When orthorhombic InAu6Ca (space group Amm2) is calculated with r2SCAN meta-GGA, the imaginary part of the dielectric constant due to interband transitions at 3 eV is 5.7 and the imaginary part of the dielectric constant due to interband transitions at 5 eV is 5.0.